With GGA-PBE, we obtain for a two-dimensional crystal of ordered Mo0.5W0.5S2 an IP of 5.83 eV.
Calculations on a two-dimensional crystal of NiS3Sb with HSEsol (remark: doubtful: a missing or small moment may come from starting with too little spin, or none) yield an IP of 5.49 eV.
Calculations on a two-dimensional crystal of BiSb3Te6 with GGA-PBEsol yield an IP of 5.18 eV.
Calculations on a two-dimensional crystal of AlSe (+1.5% uniaxial strain along a shortest lattice vector, other dimensions held) with r²SCAN yield an IP of 5.29 eV.
With HSE03, we obtain for a sheet of In3GaS4 (+1% biaxial strain in its plane) (remark: doubtful) an IP of 6.78 eV.
With GGA-PBEsol, we obtain for a two-dimensional crystal of SeSn (+2% biaxial strain in its plane) (remark: doubtful: the k-points may have missed a band edge, or a crossing of bands) an IP of 4.49 eV.
With LDA+U, we obtain for a two-dimensional crystal of ClINi (+2.4% biaxial strain in its plane) (remark: doubtful) an IP of 5.65 eV.
With GGA-PBE, we obtain for a two-dimensional crystal of SeTeZr (+2% biaxial strain in its plane) an IP of 4.87 eV.
With PBEsol+D3(BJ), we obtain for a two-dimensional crystal of ordered In0.5Ga0.5Se (remark: doubtful) an IP of 5.72 eV.
Calculations on a sheet of GeSnS2Se2 (+1.2% uniaxial strain along a shortest lattice vector) with GGA-PBEsol yield an IP of 5.99 eV.
Calculations on a two-dimensional crystal of Cd3Cl18Pb2Si (on the lattice of Zn3Pb2SiCl18) with r²SCAN yield an IP of 7.97 eV.
With HSEsol, we obtain for a two-dimensional crystal of HfO2 (+2.4% biaxial strain in its plane) an IP of 8.83 eV.
Calculations on a two-dimensional crystal of SSeW (+4% uniaxial strain along a shortest lattice vector) with GGA-PBEsol yield an IP of 5.44 eV.
Calculations on a sheet of As (+2% uniaxial strain in its plane, at right angles to a shortest lattice vector) with GGA-PBEsol yield an IP of 4.16 eV.
With PW91, we obtain for a two-dimensional crystal of HfTe2 (+3% biaxial strain in its plane) an IP of 4.86 eV.
With DFT-LDA, we obtain for a two-dimensional crystal of BiSbTe3 (+0.5% biaxial strain in its plane) an IP of 5.32 eV.